First-principles data

AlAg(001) (No. 141), slab thickness = 12.5 Å by RPBE (remark: doubtful) -> density of states N(E) averaged over approximately E<sub>F</sub> ± 0.2 eV 0.449 states/eV per atom